Simulation summary

At the HSE level, a neutral vacancy on the Pt sublattice (site 1 of 3) in Sn2Pt3S3Se7 (No. 156) (supercell size: 45 atoms, reference: pure elements) (remark: doubtful: it includes the strain energy of another functional's geometry) shows a formation energy of 5.02 eV.
According to LDA, a neutral Ge-on-Si antisite defect (site 3 of 4) in Si2CGe (No. 26) (supercell size: 32 atoms, reference: pure elements) (remark: doubtful: it includes the strain energy of another functional's geometry) has a formation energy of 0.32 eV.
According to GGA-PBEsol, a neutral Ge-on-In antisite (site 1 of 3) in Ba2In4GeSn3 (P-4m2) (30-atom cell, from the pure elements) has a formation energy of 0.31 eV.
At the vdW-DF3-opt2 level, a neutral H interstitial in SnSiO4 (No. 65) (supercell size: 24 atoms, reference: pure elements) shows a formation energy of 1.68 eV.
At the GGA-PBEsol level, a neutral vacancy on the F sublattice (next to 2 Mn) in MgMn2P2O8F2 (No. 1) (supercell size: 30 atoms, reference: pure elements) (remark: doubtful: the cell isn't fully relaxed) shows a formation energy of 3.53 eV.
At the r²SCAN level, a neutral vacancy on the B sublattice (site 2 of 3) in InB3N4 (No. 156) (supercell size: 32 atoms, reference: pure elements) shows a formation energy of 6.49 eV.
At the HSE level, a neutral vacancy on the P sublattice in HfV2P (No. 63) (supercell size: 24 atoms, reference: pure elements) (remark: doubtful: it includes the strain energy of another functional's geometry) shows a formation energy of 5.89 eV.
According to GGA-PBEsol, a neutral Cu-on-Al antisite defect in ZrCuAl2 (No. 12) (supercell size: 36 atoms, reference: pure elements) (remark: doubtful) has a formation energy of 0.44 eV.
At the HSE level, a neutral vacancy on the Pt sublattice (site 2 of 3) in BaPt3 (No. 12) (Pt-rich case, periodic cell with 36 atoms) (remark: doubtful: it includes the strain energy of another functional's geometry) shows a formation energy of 0.71 eV.
According to PBEsol+D3(BJ), a neutral vacancy on the P sublattice (site 3 of 3) in In8P3Sb5 (No. 160) (supercell size: 48 atoms, reference: pure elements) (remark: doubtful: it includes the strain energy of another functional's geometry) has a formation energy of 2.34 eV.
At the PET-MAD-S 1.6 (machine-learned potential) level, a neutral vacancy on the Nb sublattice (site 2 of 4) in TiNb15 (No. 221) (Nb-rich case, periodic cell with 32 atoms) shows a formation energy of 2.68 eV.
At the MACE-MPA-0 (machine-learned potential) level, a neutral vacancy on the Fe sublattice in Nb2Fe (No. 139) (Nb-rich case, periodic cell with 27 atoms) shows a formation energy of 1.73 eV.
According to HSE, a neutral vacancy on the Zn sublattice in PdCuZnAl (No. 99) (supercell size: 32 atoms, reference: pure elements) (remark: doubtful: it includes the strain energy of another functional's geometry) has a formation energy of 1.33 eV.
At the HSE level, neutral interstitial Mo in Hf5MoSi4 (No. 83) (supercell size: 30 atoms, reference: pure elements) (remark: doubtful: it includes the strain energy of another functional's geometry) shows a formation energy of 4.70 eV.
At the PET-OMat-S (machine-learned potential) level, a neutral vacancy on the Au sublattice in KAuSe2 (No. 127) (supercell size: 32 atoms, reference: pure elements) shows a formation energy of 1.23 eV.
At the r2SCAN+SOC level, a neutral vacancy on the Mo sublattice (site 1 of 5) in TaWMo14 (No. 123) (supercell size: 32 atoms, reference: pure elements) (remark: doubtful: it includes the strain energy of another functional's geometry) shows a formation energy of 3.59 eV.
According to GGA-PBEsol, a neutral H vacancy in CaZnAsH (R-3m) (56-atom cell, from the pure elements) has a formation energy of 1.03 eV.
According to MS-B86bl, a neutral Ti-on-Al antisite (11-fold site) in TiIrAl5 (P4/mmm) (28-atom cell, from the pure elements) (remark: doubtful: it includes the strain energy of another functional's geometry) has a formation energy of 0.17 eV.
At the HSE level, a neutral Se-on-Te antisite defect (site 3 of 5) in Zn8Se3Te5 (No. 8) (supercell size: 32 atoms, reference: pure elements) (remark: doubtful: it includes the strain energy of another functional's geometry) shows a formation energy of -0.62 eV.
According to PET-OMat-S (machine-learned potential), a neutral vacancy on the Al sublattice in a sheet of CuAlTe2 (copper aluminium ditelluride) (supercell size: 36 atoms, reference: pure elements) has a formation energy of 1.98 eV.
According to r²SCAN, a neutral Ni vacancy in CrNi2 (I4/mmm) (27-atom cell, Ni-rich) has a formation energy of 1.99 eV.
At the SevenNet-l3i5 (machine-learned potential) level, a neutral vacancy on the As sublattice (site 2 of 2) in Al5As3Se3 (No. 6) (supercell size: 33 atoms, reference: pure elements) shows a formation energy of 3.52 eV.
At the AM05 level, a neutral vacancy on the N sublattice in CrNiN2 (No. 122) (supercell size: 32 atoms, reference: pure elements) (remark: doubtful: it includes the strain energy of another functional's geometry) shows a formation energy of 2.10 eV.
At the GGA-PBEsol level, neutral interstitial Pt in La2Ir3PtSn4 (No. 115) (supercell size: 30 atoms, reference: pure elements) shows a formation energy of 0.53 eV.